crystal  symmetry  system  method  result
BaZrF6  Fm-3m  -2.25% biaxial strain in the (110) plane, other dimensions held  PBEsol  median energy of optical transitions 11.79 eV; strain energy 9.940 meV/atom; average in-plane normal stress (+ tensile, − compressive) -2.623 GPa
NaAs4N3O6  P6/mmm  -  rev-vdW-DF2  median energy of optical transitions 6.711 eV; harmonic average of the effective mass of holes over crystal directions 2.158 m_0
Ag3GeF7  R3m  at the lattice parameters of Ag3TiF7  r2SCAN  median energy of optical transitions 9.633 eV
Al3ScN4  Amm2  Amm2 configuration  r2SCAN  median energy of optical transitions 7.821 eV
SrBaO4  C2/m  P = 8 GPa  r2SCAN  median energy of optical transitions 10.86 eV
SiSe2  Ibam  P = 6 GPa  TASK  median energy of optical transitions 7.295 eV
Rb3SF  Pm-3m  -  PBEsol  median energy of optical transitions 5.397 eV
SrCaZn2Cl8  I-4  -  r2SCAN  median energy of optical transitions 9.925 eV
BNH5Cl  Cmc21  -  r²SCAN+D3(BJ)  median energy of optical transitions 11.27 eV
KAgPtF6  P312  -  PBEsol  median energy of optical transitions 6.945 eV
SrSbAsO6  P312  [1-100], [0001] shear strain component = +1.5%  HSE06+BSE  median energy of optical transitions 9.409 eV
ZnCdSSe  P63mc  at the lattice parameters of MgZnSSe  r2SCAN  median energy of optical transitions 6.278 eV
HfSrSe3  Amm2  -  TASK  median energy of optical transitions 4.552 eV
spinel Si3N4  -  (111) plane strained biaxially by +3%  TM  median energy of optical transitions 9.654 eV; strain energy 35.46 meV/atom; average in-plane normal stress (+ tensile, − compressive) 21.96 GPa
SnPbO3  P4/mbm  -  HSE06+BSE  median energy of optical transitions 6.000 eV
LiAlSe2  Aem2  -  DSH  median energy of optical transitions 7.799 eV
beta-SnS  Cmcm  +0.8% uniaxial strain along [010]  HSE06  median energy of optical transitions 3.287 eV
MgGa2SnN4  Fmm2  -  HSE06  median energy of optical transitions 8.364 eV
GaNaTe2  P-4m2  at the lattice parameters of AgGaTe2  WC  median energy of optical transitions 4.131 eV
ZnTe  P42/mnm  [110], [001] shear strain component = +1.5%  PBEsol  median energy of optical transitions 4.213 eV; strain energy 0.353 meV/atom; shearing stress (τ) 0.278 GPa
CdNa2Br4  Cmmm  -1.5% axial strain in the [001] direction  PBEsol  median energy of optical transitions 7.797 eV; strain energy 0.768 meV/atom; σ (uniaxial, tension positive) -0.488 GPa
CuAu-ordered InCuS2  -  -  r2SCAN  median energy of optical transitions 4.549 eV
HfPtS3Te  P3m1  -  TPSS  median energy of optical transitions 2.813 eV
SrAg2SnS3Se  P2  -  MN15  median energy of optical transitions 7.719 eV